DFT results

We ran r2SCAN ΔSCF on an In atom (with a share of the trapped electrons; neighbours O at 2.05, 2.21, 2.23, 2.26 and 2.39 Å; nearest metal In at 2.83 Å; 3.67 Å from the defect) at interstitial H (charge -1; as a hydroxyl; nearest metals Ga at 2.5 Å, In at 2.7 Å, Zn at 3.0 Å, In at 3.4 Å and In at 3.5 Å) in a-InGaZnO4 cooled at a rate of 270 × 10¹² K/s (remark: not checked against measurements; a learned potential made the glass; it may ionize in a larger cell; metals trap two of the electrons, and in HSE06 such forms are almost never as stable as charge +1; without the cell's charged background, about 0.2 eV higher per unit of positive charge) and found that its EB(In 3d) − ⟨EB(In 3d, defect-free film)⟩ is -0.59 eV.